{"compound": "α-quartz SiO2(0001) with 9.7 geminal silanols per nm²", "system": "etch step (*O)SiF3 + HF(g) + MeOH(g) → *OH + CH3OH(g) + SiF4(g) (HF breaking the last Si-O back bond, with MeOH as the proton's relay; once the site has reacted with 1 HF), 1.44 nm² cell", "method": "HSE06-D3(BJ)//r2SCAN+rVV10 with a CCSD(T) cluster correction", "remark": "not checked against measurements", "co-adsorption energy of both molecules before reaction (negative if bound) [eV]": -1.24, "reaction energy (from the separated reactants to the separated products) [eV]": -0.24, "reaction energy (from the separated reactants to the adsorbed products, before desorption) [eV]": -0.76, "desorption energy of both gaseous products [eV]": 0.52}